Computed values

At the r2SCAN meta-GGA level, Ni4ZnCuAl2 (space group Cmmm, No. 65) shows an elastic Debye temperature of 477.9 K.
According to PET-MAD-S 1.6 (machine-learned potential), InGaAlN3 (space group Cmc2_1, No. 36) has an elastic Debye temperature of 576.9 K.
At the HSE06 hybrid DFT level, SrMg2Au (space group Cmcm, No. 63) shows an elastic Debye temperature of 215.5 K.
According to HSE06 hybrid DFT, Sr3Ga4 (space group Immm, No. 71) has an elastic Debye temperature of 242.2 K.